amorphous Ga-Zn oxide (Ga:Zn = 2:1), O atom (bonded to 2 Ga and 1 Zn; 3.59 Å from the defect) at an O vacancy (charge 0; the missing O was bonded to 2 Ga and 2 Zn; nearest metals Ga at 1.6 Å, Ga at 1.8 Å, Zn at 2.5 Å, Zn at 2.6 Å and Zn at 2.8 Å); DFT (r2SCAN) (remark: such values missed their lab check; a learned potential made the glass); ¹⁷O NMR quadrupolar coupling parameter C_Q: 4.18 MHz; asymmetry η_Q of the quadrupole coupling tensor: 0.12
amorphous Ga2O3, O atom (bonded to 3 Ga at 1.85 to 1.89 Å) (the higher in coupling of 2 such), defect-free, quenched sample 7; DFT (r2SCAN) (remark: such values missed their lab check; a learned potential made the glass); ¹⁷O NMR quadrupolar coupling parameter C_Q: 5.70 MHz; asymmetry η_Q of the quadrupole coupling tensor: 0.39
amorphous In-Ga-Zn oxide (In:Ga:Zn = 2:1:2), O atom (bonded to 3 In; 3.06 Å from the defect) at an O vacancy holding one H (charge -1; as H on metal; the missing O was bonded to 2 In and 1 Ga; nearest metals Ga at 1.6 Å, In at 1.6 Å, In at 2.8 Å, Ga at 3.2 Å and Zn at 3.5 Å); HSE06 on r²SCAN geometries (remark: such values missed their lab check; a learned potential made the glass; it may ionize in a larger cell; metals trap two of the electrons, and in HSE06 such forms are almost never as stable as charge +1); ¹⁷O NMR quadrupolar coupling parameter C_Q: 4.93 MHz
In-Ga-O in the amorphous phase (In:Ga at. ratio 1:1), O atom (bonded to 2 In and 1 Ga; 2.70 Å from the defect) at an O vacancy (charge 0; the missing O was bonded to 3 In and 1 Ga; nearest metals Ga at 1.6 Å, In at 2.1 Å, In at 2.6 Å, In at 2.6 Å and Ga at 3.6 Å); HSE06 on r²SCAN geometries (remark: such values missed their lab check; a learned potential made the glass); ¹⁷O NMR quadrupolar coupling parameter C_Q: 5.58 MHz
Ga-Zn-O in the amorphous phase (Ga:Zn at. ratio 1:1), O atom (bonded to 2 Ga and 1 Zn; 2.89 Å from the defect) at an O vacancy (charge 0; the missing O was bonded to 1 Ga and 2 Zn; nearest metals Zn at 1.4 Å, Ga at 1.7 Å, Zn at 1.9 Å, Ga at 3.1 Å and Ga at 3.4 Å); DFT (r2SCAN) (remark: such values missed their lab check; a learned potential made the glass); ¹⁷O NMR quadrupolar coupling parameter C_Q: 4.60 MHz; asymmetry η_Q of the quadrupole coupling tensor: 0.30
amorphous In2O3, O atom (bonded to 4 In at 2.13 to 2.46 Å), defect-free, quenched sample 7; DFT (r2SCAN) (remark: such values missed their lab check; a learned potential made the glass; the sign means little, as η is near 1); ¹⁷O NMR quadrupolar coupling parameter C_Q: -2.15 MHz; asymmetry η_Q of the quadrupole coupling tensor: 0.93
In-Ga-O in the amorphous phase (In:Ga at. ratio 3:1), O atom (bonded to 3 In; to 4 In without the defect; 2.37 Å from the defect) (the lower in coupling of 2 such) at interstitial H (charge -1; as a hydroxyl; nearest metals In at 2.4 Å, In at 2.6 Å, In at 2.8 Å, In at 2.8 Å and In at 3.5 Å); LAK on r²SCAN geometries (remark: such values missed their lab check; a learned potential made the glass; it may ionize in a larger cell; metals trap two of the electrons, and in HSE06 such forms are almost never as stable as charge +1; includes a lasting rearrangement of the glass); ¹⁷O NMR quadrupolar coupling parameter C_Q: 3.77 MHz
In-Ga-O in the amorphous phase (In:Ga at. ratio 1:5), O atom (bonded to 1 In and 2 Ga; 3.28 Å from the defect) at an O vacancy (charge 0; the missing O was bonded to 3 Ga; nearest metals Ga at 1.7 Å, Ga at 2.2 Å, Ga at 2.2 Å, Ga at 3.4 Å and Ga at 3.5 Å); HSE06 on r²SCAN geometries (remark: such values missed their lab check; a learned potential made the glass; includes a lasting rearrangement of the glass); ¹⁷O NMR quadrupolar coupling parameter C_Q: 5.05 MHz
amorphous 4:1:1 indium-gallium-zinc oxide, O atom (bonded to 1 In, 1 Ga and 1 Zn; to 2 In, 1 Ga and 1 Zn without the defect; 2.48 Å from the defect) at an O vacancy holding two H (charge 0; as two H on metals; the missing O was bonded to 4 In; nearest metals In at 2.1 Å, In at 2.2 Å, In at 2.3 Å, In at 2.4 Å and Ga at 3.2 Å); DFT (r2SCAN) (remark: such values missed their lab check; a learned potential made the glass); ¹⁷O NMR quadrupolar coupling parameter C_Q: 4.93 MHz; asymmetry η_Q of the quadrupole coupling tensor: 0.75
amorphous 2:1:3 indium-gallium-zinc oxide, O atom (bonded to 1 In, 1 Ga and 1 Zn; to 2 In, 1 Ga and 1 Zn without the defect; 2.51 Å from the defect) at an O vacancy (charge +2; the missing O was bonded to 1 Ga and 3 Zn; nearest metals Zn at 2.2 Å, Ga at 2.2 Å, Zn at 2.2 Å, Zn at 2.6 Å and Ga at 3.2 Å); DFT (r2SCAN) (remark: such values missed their lab check; a learned potential made the glass; includes a lasting rearrangement of the glass); ¹⁷O NMR quadrupolar coupling parameter C_Q: -3.12 MHz; asymmetry η_Q of the quadrupole coupling tensor: 0.86
amorphous 3:2:1 indium-gallium-zinc oxide, O atom (bonded to 2 In and 1 Ga at 1.85 to 2.24 Å), undefected host, quenched structure no. 4; HSE06 on r²SCAN geometries (remark: such values missed their lab check; a learned potential made the glass); ¹⁷O NMR quadrupolar coupling parameter C_Q: 5.30 MHz
amorphous Ga-Zn oxide (Ga:Zn = 5:1), O atom (bonded to 3 Ga; 3.07 Å from the defect) at an O vacancy (charge +2; the missing O was bonded to 2 Ga and 1 Zn; nearest metals Ga at 1.6 Å, Ga at 2.4 Å, Zn at 2.8 Å, Ga at 3.4 Å and Ga at 3.6 Å); DFT (r2SCAN) (remark: such values missed their lab check; a learned potential made the glass); ¹⁷O NMR quadrupolar coupling parameter C_Q: 4.44 MHz; asymmetry η_Q of the quadrupole coupling tensor: 0.27
In-Zn-O in the amorphous phase (In:Zn at. ratio 1:1), O atom (bonded to 1 In and 2 Zn; 1.66 Å from the defect) at interstitial H (charge -1; as a hydroxyl; nearest metals Zn at 2.3 Å, In at 2.5 Å, Zn at 2.5 Å, Zn at 2.7 Å and In at 3.0 Å); DFT (r2SCAN) (remark: such values missed their lab check; a learned potential made the glass; it may ionize in a larger cell; metals trap two of the electrons, and in HSE06 such forms are almost never as stable as charge +1; includes a lasting rearrangement of the glass; the sign means little, as η is near 1); ¹⁷O NMR quadrupolar coupling parameter C_Q: -4.32 MHz; asymmetry η_Q of the quadrupole coupling tensor: 0.91
amorphous 2:3:1 indium-gallium-zinc oxide, O atom (bonded to 3 Ga; 3.32 Å from the defect) at interstitial H (charge -1; as H on metal; nearest metals In at 1.7 Å, Zn at 2.7 Å, Zn at 2.9 Å, Ga at 3.3 Å and Ga at 3.8 Å); HSE06 on r²SCAN geometries (remark: such values missed their lab check; a learned potential made the glass; usually not the lowest form at this charge; includes a lasting rearrangement of the glass); ¹⁷O NMR quadrupolar coupling parameter C_Q: 5.33 MHz
amorphous Ga-Zn oxide (Ga:Zn = 1:5), O atom (bonded to 4 Zn at 1.94 to 2.06 Å), defect-free, quenched sample 6; DFT (r2SCAN) (remark: such values missed their lab check; a learned potential made the glass); ¹⁷O NMR quadrupolar coupling parameter C_Q: 2.53 MHz; asymmetry η_Q of the quadrupole coupling tensor: 0.76
Ga-Zn-O in the amorphous phase (Ga:Zn at. ratio 1:2), O atom (bonded to 2 Ga and 1 Zn; 2.76 Å from the defect) at interstitial H (charge -1; as a hydroxyl; nearest metals Ga at 2.4 Å, Ga at 2.6 Å, Zn at 2.6 Å, Zn at 2.8 Å and Zn at 3.0 Å); HSE06 on r²SCAN geometries (remark: such values missed their lab check; a learned potential made the glass; metals trap two of the electrons, and in HSE06 such forms are almost never as stable as charge +1); ¹⁷O NMR quadrupolar coupling parameter C_Q: 5.17 MHz
amorphous InGaZnO4 quenched at 3 K/ps, O atom (bonded to 1 In, 1 Ga and 2 Zn; 2.93 Å from the defect) at an O vacancy (charge 0; the missing O was bonded to 1 In, 1 Ga and 1 Zn; nearest metals Ga at 1.6 Å, Zn at 1.6 Å, In at 1.9 Å, Ga at 3.5 Å and Ga at 3.6 Å); LAK on r²SCAN geometries (remark: such values missed their lab check; a learned potential made the glass; the sign means little, as η is near 1); ¹⁷O NMR quadrupolar coupling parameter C_Q: -0.74 MHz
amorphous In-Zn oxide (In:Zn = 1:5), O atom (bonded to 2 In and 3 Zn; 3.53 Å from the defect) at interstitial H (charge +1; as a hydroxyl; nearest metals Zn at 2.3 Å, Zn at 2.4 Å, Zn at 2.5 Å, Zn at 2.6 Å and Zn at 3.1 Å); HSE06 on r²SCAN geometries (remark: such values missed their lab check; a learned potential made the glass; the sign means little, as η is near 1); ¹⁷O NMR quadrupolar coupling parameter C_Q: 1.25 MHz
amorphous 1:3:6 indium-gallium-zinc oxide, O atom (bonded to 2 Ga and 2 Zn; to 1 Ga and 2 Zn without the defect; 3.62 Å from the defect) at an O vacancy (charge +2; the missing O was bonded to 1 Ga and 3 Zn; nearest metals Zn at 2.0 Å, Zn at 2.1 Å, Zn at 2.1 Å, Ga at 2.5 Å and Zn at 3.2 Å); DFT (r2SCAN) (remark: such values missed their lab check; a learned potential made the glass); ¹⁷O NMR quadrupolar coupling parameter C_Q: -1.89 MHz; asymmetry η_Q of the quadrupole coupling tensor: 0.72
amorphous 1:4:1 indium-gallium-zinc oxide, O atom (bonded to 1 In and 2 Ga; to 3 Ga without the defect; 3.79 Å from the defect) at an O vacancy holding one H (charge -1; as H on metal; the missing O was bonded to 1 In, 1 Ga and 2 Zn; nearest metals Zn at 1.9 Å, Zn at 2.0 Å, Ga at 2.2 Å, In at 2.2 Å and Ga at 3.4 Å); DFT (r2SCAN) (remark: such values missed their lab check; a learned potential made the glass; metals trap two of the electrons, and in HSE06 such forms are almost never as stable as charge +1; includes a lasting rearrangement of the glass); ¹⁷O NMR quadrupolar coupling parameter C_Q: 5.59 MHz; asymmetry η_Q of the quadrupole coupling tensor: 0.49
In-Ga-O in the amorphous phase (In:Ga at. ratio 1:2), O atom (bonded to 1 In and 2 Ga; 3.40 Å from the defect) at an O vacancy holding one H (charge -1; as H on metal; the missing O was bonded to 2 In and 1 Ga; nearest metals In at 1.9 Å, In at 1.9 Å, Ga at 1.9 Å, In at 3.3 Å and Ga at 3.5 Å); LAK on r²SCAN geometries (remark: such values missed their lab check; a learned potential made the glass; metals trap two of the electrons, and in HSE06 such forms are almost never as stable as charge +1); ¹⁷O NMR quadrupolar coupling parameter C_Q: 5.46 MHz
amorphous 3:1:1 indium-gallium-zinc oxide, O atom (bonded to 3 In and 1 Zn; 3.53 Å from the defect) at interstitial H (charge +1; as a hydroxyl; nearest metals In at 2.5 Å, Ga at 2.6 Å, Zn at 2.6 Å, In at 2.6 Å and In at 2.7 Å); LAK on r²SCAN geometries (remark: such values missed their lab check; a learned potential made the glass); ¹⁷O NMR quadrupolar coupling parameter C_Q: -1.29 MHz
amorphous In-Ga oxide (In:Ga = 2:1), O atom (bonded to 2 In and 1 Ga at 1.85 to 2.14 Å), defect-free, quenched sample 5; DFT (r2SCAN) (remark: such values missed their lab check; a learned potential made the glass); ¹⁷O NMR quadrupolar coupling parameter C_Q: 5.44 MHz; asymmetry η_Q of the quadrupole coupling tensor: 0.62
In-Zn-O in the amorphous phase (In:Zn at. ratio 2:1), O atom (bonded to 3 In and 1 Zn at 2.09 to 2.38 Å), undefected host, quenched structure no. 7; DFT (r2SCAN) (remark: such values missed their lab check; a learned potential made the glass); ¹⁷O NMR quadrupolar coupling parameter C_Q: 3.83 MHz; asymmetry η_Q of the quadrupole coupling tensor: 0.55